Calculated properties

| Formula | Symmetry | Method | Density of states within about 0.4 eV of the Fermi energy [states/eV per atom] |
|---|---|---|---|
| Mo3Si3C5 | Cm | PBE | 0.318 |